| formula | space group | system | functional | remark | cell spin magnetic moment [Bohr magnetons] | maximum local spin moment [Bohr magnetons] |
|---|---|---|---|---|---|---|
| Mg3CdZn2O6 | Pm | neutral Zn vacancy (site 2 of 2), 24-atom simulation cell | WC | - | 2 | 0.280 |
| half-Heusler ScNiSb | - | neutral Sc self-interstitial, 24-atom simulation cell | r2SCAN+rVV10 | doubtful: the moment doesn't fit the electron count, so bands are partly filled on this k-mesh | 1.71 | 0.434 |